At the r2SCAN+rVV10 level, a-SnO2-Ga2O3 (molar ratio 78.8:21.2) (remark: a learned potential made the glass) shows a mean Born charge (Ga) of 3.09 e, a mean Born charge (O) of -2.05 e and a mean Born charge (Sn) of 4.11 e.